Calculated properties

Within LAK on r2SCAN geometries, an O atom (neighbours Ga at 1.85 Å (which has 4 O), Zn at 2.03 Å (3 O), In at 2.07 Å (5 O); 3.57 Å from the defect) at an O vacancy holding one H (charge +1; as H on metal; the missing O was bonded to 3 In and 1 Zn; nearest metals In at 1.8 Å, In at 2.5 Å, In at 2.8 Å, In at 2.9 Å and Zn at 3.0 Å) in a-InGaZnO4 (low density, 5.53 g/cc) (remark: such values missed their lab check; a learned potential made the glass) is found to have a ¹⁷O C_Q of 5.25 MHz and a quadrupolar asymmetry of 0.44.

The etch step (*O)2Si(OH)2 + HBr(g) → (*O)2SiBr(OH) + H2O(g) (HBr replacing OH) on α-quartz SiO2(0001) with a geminal silanol density of 9.7 × 10^14 OH/cm² (1.44 nm² supercell) was studied in HSE06-D3(BJ)//r2SCAN+rVV10 (remark: r2SCAN+rVV10 missed its lab check on barriers), where its energy barrier from the adsorbed state equals 0.97 eV, its saddle-point energy relative to the separated reactants equals 0.70 eV, its reverse reaction barrier with the products still adsorbed equals 0.46 eV and its overall activation energy with desorption included, taken as the largest climb from any state to a later one equals 0.97 eV.

Within r2SCAN+rVV10, an F atom (bonded to 2 W of the surface; one of 2 alike) of reacted hexafluorobutadiene (split into 3 × F (on W) and C4F3 (on W)) on bare (110)-oriented tungsten surface (surface concentration Γ = 0.88 nm⁻²) (remark: other products may be lower) is found to have a smallest r(F–W) to a substrate atom of 2.07 angstrom, a maximum F–W bond distance to the substrate of 2.16 angstrom and a vertical position with respect to the top non-H surface atom prior to adsorption of 1.7 angstrom.

the reaction Ru(CH2CHCHCH2)(PhEt)(g) + 24 O3(g) → Ru(s) + 12 CO2(g) + 8 H2(g) + 24 O2(g) (PhEt: ethylbenzene) was studied in RPBE//rev-vdW-DF2 (remark: this method missed its lab check, putting depositions too far uphill), where its ΔE_elec of reaction equals -82.58 eV, its reaction free energy at 200 °C with each gas at 1 bar equals -95.85 eV, its reaction free energy at 300 °C with each gas at 1 bar equals -98.41 eV and its reaction free energy at 400 °C with each gas at 1 bar equals -100.95 eV.

Na on Al's site in α-Al2O3 (space group R-3c) (charge -2, no free-carrier scattering, 1e20 defects/cm³) was studied in PBEsol (partly with r2SCAN force constants) + T-matrix and Boltzmann transport (remark: the same calculation in r2SCAN missed its lab check on dopants that give free carriers; the defect's scattering is probably a little low), where its lattice thermal conductivity perpendicular to the c axis at room temperature equals 31.3 W/(m·K) and its κL ∥ c at room temperature equals 31.5 W/(m·K).

Within rev-vdW-DF2//r2SCAN+rVV10, an inhibitor layer of acetic acid (bound by AcOH + OH* → C2H3O2* + H2O) on a-HfO2 slab with 6.7 surface OH per nm² (surface cell area 1.19 nm²) (remark: r2SCAN+rVV10 missed its lab check on layers' densities and losses; one patch of a glass that a learned potential made) is found to have a reaction energy per added molecule from 0 to 0.8 per nm² of -0.39 eV, a reaction energy per added molecule from 0.8 to 1.7 per nm² of -0.53 eV, a reaction energy per added molecule from 1.7 to 2.5 per nm² of -0.48 eV, a reaction energy per added molecule from 2.5 to 3.3 per nm² of -0.41 eV, a reaction energy per added molecule from 3.3 to 4.2 per nm² of -0.66 eV and a reaction energy per added molecule from 4.2 to 5 per nm² of 0.07 eV.

Within r²SCAN, sigma-9 (114)[1-10] symmetric tilt grain boundary in bcc Mo containing Al (one impurity atom per 0.84 nm²) (remark: not checked against measurements) is found to have an energy change on moving the solute from a substitutional site in bulk Mo to its most stable site on either fracture surface of -1.23 eV.

layered hexagonal (held flat) GaN with Lu on 8.33% of the cation sites (clamped to the wurtzite phase's (0001) plane at -2% biaxial strain, one quasi-random Ga44Lu4N48 cell) was studied in r2SCAN+rVV10 (remark: not checked against measurements), where its relative energy (wurtzite film = 0) equals 613.8 meV per formula unit.

Within r2SCAN+rVV10, the reaction Ru(tmm)(CO)3 → Ru(tmm)(CO)2* + CO* (Ru(tmm)(CO)3 = tricarbonyl(trimethylenemethane)ruthenium) at a full inhibitor layer of CF3COOH (bound by CF3COOH → C2O2F3* + ½ H2; 6.1 per nm²) on Cu (111), bare (surface cell area 1.48 nm²) (remark: a surface atom is drawn up, over an unknown barrier; an unconfirmed saddle) is found to have a transition-state Ru–C distance (reacting atoms) of 2.67 angstrom and a transition-state C–Cu distance (reacting atoms) of 1.82 angstrom.

Within a collision-limit estimate on ωB97M-V//PBE0-D3(BJ), the gas-phase reaction Cu(nacnac)(PH3) → Cu(nacnac) + PH3 (nacnac: N,N'-dimethyl-2,4-pentanediiminato) (remark: not checked against measurements) is found to have a log10 of the upper-bound first-order rate constant (s⁻¹) in the high-pressure limit at 200 °C of 5.6, a log10 of the upper-bound first-order rate constant (s⁻¹) in the high-pressure limit at 300 °C of 7.6 and a log10 of the upper-bound first-order rate constant (s⁻¹) in the high-pressure limit at 400 °C of 8.9.

Within HISS, Hf in an interstitial position in Si (elemental silicon) (μ_tot(q = +2) = 2 μB, μ_tot(q = +1) = 3 μB) (remark: the spin is unsure; this method missed its lab check) is found to have a trap level Et − Ev (+2/+1) of 0.54 eV and a trap depth Ec − Et (+2/+1) of 0.88 eV. As measured, Si (Fd-3m) has a defect level above the valence band of 0.32 eV (single crystal, for Hf, double donor, interstitial, DLTS).

The etch step (*N)2GeF2 + H2O(g) → (*N)GeF2(OH) + *NH (H2O breaking the Ge-N back bond; once the site has reacted with 1 HF; Ge in place of the reacting Si atom; the site also has a dative bond to *NH2) on β-Si3N4(0001) with 6.0 NH2 and 6.0 NH per nm² (1.50 nm² cell) was studied in r2SCAN+rVV10 (remark: not checked against measurements; other bonds change too), where its ΔEr for the best of the sites examined (separated reactants to product) equals -0.60 eV.

AlH2Cl on Al/Ir-terminated IrAl(110) was studied in r2SCAN+rVV10//rev-vdW-DF2 (remark: the same calculation in rev-vdW-DF2 missed its lab check; a bond is so stretched that an adsorbate may be little more than its pieces), where its adsorption energy, with more negative values meaning stronger binding equals -4.21 eV and its ΔEf (vs. Al(s), HCl(g), H2(g)) equals -4.31 eV.

The reaction B-N + HF → B-F + H-N of one molecule with one B-N bond in amorphous SiBCN with 8 at.% H (Si28B24N54C8H10 model) (at one 1.45 Å bond picked for a low transition state and for a low product, with the attacked B bonded to 3 N, and the leaving N to 1 H and 2 B at angles of 104° and 118° to the bond) was studied in PBE0-D3(BJ) on r2SCAN+rVV10 geometries (remark: the glass is a bond-switching model; this glass's gap and easiest reactions may be those of defects; the attacked bond doesn't fully break), where its calculated product-state energy gap of the cell at the Gamma point equals 4.14 eV.